Computed values

PBEsol gives a single zinc adatom at a close-packed step of Ta(110) (remark: the same calculation in r2SCAN+rVV10 missed its lab check on metal adatoms) an energy change on adsorbing a free atom at the step's foot (negative if bound) of -2.258 eV.